BaZn2SnGe [Imm2] / PET-MAD-S 1.6 (machine-learned potential) / E_f: -0.38 eV per atom
cubic CaMgSn [F-43m] / r2SCAN / calculated direct band gap: 1.576 eV
tetragonal Au4Ag [I4/mmm] / r2SCAN / ρ(300 K): 3.2 μΩ·cm
tetragonal HfMoSn [I4mm] / r2SCAN+SOC / E_f: -0.19 eV per atom
tetragonal Zn3TeN4 [I-42m] / HSE06 / volume per atom: 12.6 A^3/atom
monoclinic MgCu2SnSSe3 [Cm] / HSE06 / calculated direct band gap: 1.080 eV
Zr2Nb4C3 [P-3m1], on the lattice of Ti2Nb4C3 / PBEsol / calculated band gap: 0.00 eV
cubic aluminum antimonide, (110) biaxial strain, ε = +1.5% / PBEsol / total energy per atom referenced to zero strain: 4.332 meV/atom / average in-plane normal stress (+ tensile, − compressive): 1.587 GPa